Relaxed structures from a DFT study of the aqueous cleavage of the Zr-O bond of Zr(OH)3-OZr(OH)3 (a cluster model of ZrO2) by HF2⁻; 3 further explicit waters

They can include metastable forms and fragments. Learned potentials proposed many of the starting structures.

An intermediate (2 F, 13 H, 10 O and 2 Zr atoms, charge -1, singlet), relaxed in B3LYP-D4 in a continuum of water:
27
pbc="F F F"
O 1.03 2.385 1.088
Zr 0.248 1.678 -0.697
O 1.789 -0.09 -0.476
O -0.407 0.368 -2.504
O -0.968 0.425 0.284
Zr -1.067 -0.942 1.727
O -2.649 -2.046 1.092
O 0.425 -2.007 0.608
O -1.063 3.15 -1.17
F -0.562 -2.19 3.284
F -2.169 0.177 3.029
O 0.733 0.287 2.639
O -0.487 -2.221 -1.905
O 1.714 2.354 -1.963
H 1.882 2.842 1.11
H 2.219 -0.383 -1.292
H 0.119 0.463 -3.313
H -3.065 -1.948 0.225
H 0.872 -2.773 0.993
H -0.465 -0.616 -2.316
H 1.357 -0.907 -0.063
H -1.971 3.191 -0.837
H 0.69 0.513 3.58
H -1.392 -2.566 -1.874
H 2.452 1.941 -2.428
H -0.171 -2.228 -0.957
H 0.905 1.143 2.136

An intermediate (2 F, 13 H, 10 O and 2 Zr atoms, charge -1, singlet), relaxed in B3LYP-D4 in a continuum of water:
27
pbc="F F F"
O -0.939 0.981 2.065
Zr 0.568 1.78 0.523
O -1.132 1.243 -0.913
O 1.873 2.118 2.011
O 0.928 -0.344 0.378
Zr -0.185 -2.23 0.011
O -1.122 -4.018 -0.168
O -1.47 -1.251 -1.342
O -1.345 -1.5 1.59
F 1.085 -2.431 -1.607
F 1.266 -3.075 1.166
O -0.413 3.537 0.587
O 1.995 -0.102 -2.797
O 1.831 2.079 -1.041
H -1.359 -1.405 -2.292
H -1.991 1.66 -0.749
H 1.749 2.045 2.967
H -0.91 -4.86 0.255
H -1.775 1.463 2.149
H -2.222 -1.86 1.783
H 1.855 2.89 -1.568
H -1.175 -0.007 1.925
H 1.664 -0.897 -2.331
H 1.92 0.635 -2.148
H -1.311 0.253 -1.112
H -1.265 3.805 0.217
H 1.882 -0.508 0.443

An intermediate (2 F, 13 H, 10 O and 2 Zr atoms, charge -1, singlet), relaxed in B3LYP-D4 in a continuum of water:
27
pbc="F F F"
O -3.732 0.899 -0.774
Zr -2.32 0.649 0.667
O -1.101 2.301 -0.482
O -2.871 2.238 1.845
O -1.054 -0.619 -0.313
Zr 0.78 -0.756 -0.942
O 1.605 -0.074 0.853
O 1.354 -2.816 -0.095
O 0.787 1.087 -1.854
F 0.469 -1.892 -2.589
F 3.641 -3.214 -0.921
O -3.286 -0.804 1.697
O 3.055 -0.876 -1.65
O -0.511 0.699 2.121
H -3.685 1.557 -1.48
H -0.351 1.502 2.638
H -2.34 2.778 2.445
H 3.19 -0.751 -2.601
H 1.349 -2.857 0.874
H 1.588 1.565 -2.112
H -0.334 1.948 -1.028
H -3.899 -0.639 2.427
H 2.309 -3.082 -0.393
H 2.323 -0.499 1.34
H -0.757 3.04 0.041
H 3.413 -1.801 -1.429
H 0.378 0.418 1.715

An intermediate (2 F, 13 H, 10 O and 2 Zr atoms, charge -1, singlet), relaxed in B3LYP-D4 in a continuum of water:
27
pbc="F F F"
O -0.396 -1.273 -3.343
Zr 0.486 -0.008 -2.038
O 1.321 1.186 -3.41
O 1.032 1.597 -0.455
O -0.659 -0.802 -0.351
Zr -0.026 -1.192 1.69
O 1.453 0.286 1.773
O -1.496 0.593 1.966
O 0.04 -1.369 3.712
F -1.673 -2.394 1.744
F -1.373 2.437 0.217
O 2.028 -1.094 -1.376
O -1.435 1.296 -2.024
O 1.32 -2.545 0.978
H -0.83 -2.107 -3.115
H 1.506 2.123 -3.546
H 0.209 2.077 -0.176
H 1.308 1.123 0.392
H -1.497 1.01 2.84
H -0.644 -1.778 4.26
H -1.462 1.344 1.286
H 1.918 -1.675 -0.591
H -1.618 -0.754 -0.477
H -1.51 1.944 -2.741
H 1.418 0.97 2.457
H 2.107 -2.802 1.481
H -1.528 1.806 -1.153

The products' complex (2 F, 13 H, 10 O and 2 Zr atoms, charge -1, singlet), relaxed in B3LYP-D4 in a continuum of water:
27
pbc="F F F"
O -1.068 -1.806 -3.372
Zr -1.208 -0.264 -2.059
O -3.218 -0.497 -1.794
O -1.034 1.466 -0.579
O -1.184 -1.422 -0.11
Zr 1.586 0.242 2.316
O 0.949 0.091 4.23
O -0.196 1.235 1.817
O 0.801 -1.513 1.478
F 3.262 -0.838 2.722
F 2.69 1.934 2.526
O 2.147 0.652 0.157
O 0.884 -0.401 -1.763
O -1.312 1.234 -3.413
H -0.234 -2.133 -3.735
H -3.695 -1.067 -1.177
H 1.635 0.23 -0.64
H 0.153 0.475 4.62
H -0.911 1.369 2.455
H 1.377 -2.257 1.254
H 1.346 -1.21 -2.025
H -0.735 2.328 -0.903
H -1.987 -1.475 0.429
H 2.437 1.537 -0.11
H -0.702 1.374 0.39
H -1.406 2.18 -3.241
H -0.378 -1.463 0.529

The reactants' complex (2 F, 13 H, 10 O and 2 Zr atoms, charge -1, singlet), relaxed in B3LYP-D4 in a continuum of water:
27
pbc="F F F"
O -0.08 3.3 -0.401
Zr -0.543 1.35 -0.381
O -1.351 -0.796 0.158
O -1.344 1.128 -2.2
O 1.229 0.498 -0.667
Zr 1.893 -1.29 -1.178
O -2.695 1.87 0.327
O 3.804 -1.93 -1.013
O 1.962 -1.077 -3.182
F -0.176 -1.129 2.455
F -2.415 2.387 2.725
O 1.879 -1.692 1.106
O -0.276 1.364 1.872
O 0.277 -2.556 -1.164
H 0.415 3.832 0.237
H -0.911 -1.484 -0.408
H -2.251 1.058 -2.527
H -2.705 2.101 1.331
H 4.408 -1.708 -0.291
H 1.284 -0.667 -3.736
H -3.367 1.184 0.189
H 2.254 -2.526 1.425
H -0.191 0.431 2.23
H -1.074 1.783 2.34
H 1.065 -1.493 1.679
H -1.041 -1.025 1.078
H -0.05 -2.912 -2.003

An intermediate (2 F, 13 H, 10 O and 2 Zr atoms, charge -1, singlet), relaxed in B3LYP-D4 in a continuum of water:
27
pbc="F F F"
O -0.994 -0.855 -2.821
Zr 0.518 0.294 -2.087
O 1.185 1.078 -3.785
O -0.019 1.988 -1.098
O -0.301 -0.597 0.002
Zr 0.976 -0.325 2.107
O 0.992 1.533 1.401
O -1.181 0.152 2.859
O 1.636 -0.138 3.983
F 0.283 -2.231 2.188
F -2.508 0.265 0.7
O 2.146 -0.687 -1.533
O -3.457 -0.033 -1.798
O 2.668 -0.937 1.129
H -1.033 -1.063 -3.767
H 2.019 1.073 -4.272
H 0.062 2.853 -1.525
H 0.629 1.84 0.538
H -1.823 0.233 2.085
H 1.805 0.689 4.457
H -1.57 -0.493 3.47
H 2.397 -0.802 -0.58
H -1.25 -0.239 0.223
H -2.619 -0.335 -2.218
H -0.41 -1.558 -0.096
H 3.045 -1.813 1.3
H -3.197 0.11 -0.859

An intermediate (2 F, 13 H, 10 O and 2 Zr atoms, charge -1, singlet), relaxed in B3LYP-D4 in a continuum of water:
27
pbc="F F F"
O 1.389 2.483 -1.024
Zr 1.889 1.001 0.256
O 1.656 -0.744 1.434
O 1.527 -0.556 -1.37
O -0.541 0.853 0.37
Zr -2.085 -0.9 -0.031
O -0.393 -2.146 0.901
O -3.266 0.577 -0.73
O -0.926 -1.07 -1.768
F -2.408 -0.507 1.932
F -1.379 2.645 -0.952
O 3.853 0.947 -0.151
O 1.834 2.135 1.937
O -3.263 -2.439 -0.263
H 0.465 2.749 -1.199
H 1.705 -0.633 2.395
H 1.942 -0.348 -2.22
H -0.091 -2.867 0.328
H -2.85 1.438 -0.933
H 0.543 -0.787 -1.572
H 0.455 -1.602 1.137
H 4.504 0.308 0.171
H -0.928 1.706 -0.22
H 1.884 1.789 2.839
H -0.717 1.085 1.298
H -3.754 -3.266 -0.237
H -1.047 -1.851 -2.328
